compound & symmetry & functional & remark & formation energy [eV/atom] \\
\hline
WNb3S7Te & Pm & SevenNet-0 (machine-learned potential) & doubtful: it includes the strain energy of another functional's geometry & -0.92 \\
FeSn$_2$C$_6$P$_6$ & P-31m, #162 & r2SCAN+rVV10 & - & 1.08 \\
Rb$_2$Si$_3$Te$_5$ & C2/m, #12 & PET-MAD-S 1.6 (machine-learned potential) & - & -0.35 \\
In$_3$Al$_3$P$_2$Sb$_3$As & P1, #1 & PBEsol & - & -0.18 \\
stannite Cu2CdGeSe4 & I-42m & BLYP+D3 & doubtful: it includes the strain energy of another functional's geometry & -0.36 \\
In$_2$Al$_2$NSb$_3$ & Pmm2, #25 & MS1 & - & -0.11 \\
Sb$_2$NaTe$_4$ & P3m1, #156 & PET-OMat-S (machine-learned potential) & doubtful: it includes the strain energy of another functional's geometry & -0.09 \\
TaW$_2$Mo$_8$ & C2/m, #12 & r2SCAN+rVV10 & - & -0.06 \\
Hf$_2$Co$_3$NiSi$_4$ & P-4m2, #115 & PBEsol & - & -0.83 \\
Ni5In2 & Cccm & LDA & doubtful: it includes the strain energy of another functional's geometry & -0.12 \\
HfS$_2$ & R-3m, #166 & rev-vdW-DF2 & - & -1.73 \\
Co$_2$AgRu$_4$ & Imm2, #44 & PBEsol & - & 0.27 \\
YGaO$_3$ & Pm-3m, #221 & PBEsol & - & -2.55 \\
MgHF & I4$_1$md, #109 & r2SCAN & - & -2.06 \\
KPbBr3 & R-3c & SCAN & doubtful: it includes the strain energy of another functional's geometry & -1.47 \\
NbSe & P4/nmm, #129 & SevenNet-0 (machine-learned potential) & doubtful: it relaxed to a cell whose proportions differ from the given one's by over 8% & -0.77 \\